Task: estimate the r²SCAN+U result for monoclinic Mn4O5 (space group P2_1/m, #11).
Answer: average volume per atom 11.4 A^3/atom

Q: What does PBE give for Ta3Mn3B2C (space group P-62m)?
A: The net magnetization is 0.00 μB per atom.

Q: What does PBE give for Ir2MnSi (space group Fm-3m)?
A: The net magnetization is 1.25 μB per atom.

Q: What does HSE06 give for tetragonal Tl2PtBr4 (space group P4/mmm, #123)?
A: The calculated minimum vertical gap between the valence and conduction bands is 2.71 eV.